Computed values

HSE06@PBE predicts that H$_2$LiN in I$\bar{4}$ (at 2 GPa) has a calculated VBM–CBM gap of 5.10 eV.
LDA gives Bi$_2$Ga$_2$GeTe$_7$ in P3m1 a calculated VBM–CBM gap of 0.00 eV.
MS2 gives rhombohedral perovskite AlBiO$_3$ a calculated VBM–CBM gap of 2.97 eV.
rev-vdW-DF2 gives Mo$_2$S$_8$VW in Imm2 (-2.4% biaxial strain in the (010) plane) a calculated VBM–CBM gap of 0.00 eV.
WC gives B2 AgMg in Pm$\bar{3}$m (on the lattice of AgCd) a calculated VBM–CBM gap of 0.00 eV. When unstrained AgMg (Pm-3m) is measured, the band gap is 0 eV (metallic, no gap).
LDA predicts that Au2ZnSnSe4 in C2 has a calculated VBM–CBM gap of 0.00 eV.
B3LYP predicts that Mg$_2$STe in Cm has a calculated VBM–CBM gap of 3.85 eV.
HSE06@PBE gives AlGa$_4$InP$_6$ in R3 (-2% biaxial strain in the (0001) plane) a calculated VBM–CBM gap of 2.02 eV.